Simulation summary

## tetragonal Ti₃Pd₅ in P4/mmm, No. 123, Mg_Ti (next to 10 Pd and 4 Ti), 1 in 12
DFT (PBEsol) results
a-axis length: 3.261 angstrom
unit cell dimension c: 11.37 angstrom
average distance from the impurity site to the 14 nearest atoms: 2.920 angstrom
ΔV/V (per-atom volumes): 0.390 %